crystal; case; functional; remark; result
hydroxylated m-HfO2(-111) (2.3 terminal OH/nm², 2.3 bridging OH/nm²); "reaction C3H9OSi* + H* → C3H10OSi at a full inhibitor layer of (dimethylamino)trimethylsilane (bound by SiMe3(NMe2) + H* → SiC3H9* + C2H7N; 3.1 per nm²), 1.31 nm² cell"; transition-state theory on ωB97M-V//r2SCAN+rVV10; r2SCAN+rVV10 missed its lab check on layers' densities and losses; "Arrhenius-form activation energy for release of the gaseous product from the surface at 250 °C 1.29 eV; log10 k_des (k_des in s⁻¹) for the gaseous product at 250 °C 5.9"
amorphous SiO2 with 4.1 OH per nm²; "reaction O-[C3H9Si]* + GaMe3 → O-GaMe2* + [C3H9Si]Me (GaMe3 = trimethylgallium) at a full inhibitor layer of (dimethylamino)trimethylsilane (bound by SiMe3(NMe2) + H* → SiC3H9* + C2H7N; 2.8 per nm²), 1.45 nm² cell, gas at 10 Pa"; transition-state theory on HSE06-D3(BJ)//r2SCAN+rVV10; "not checked against measurements; one patch of a glass that a learned potential made; the slab has a lower form; with estimated vibrations"; "base-10 logarithm of the per-site net rate in s⁻¹ at 150 °C, assuming no competing reactions -24.5; base-10 logarithm of the per-site net rate in s⁻¹ at 250 °C, assuming no competing reactions -20.4; base-10 logarithm of the per-site net rate in s⁻¹ at 350 °C, assuming no competing reactions -17.6"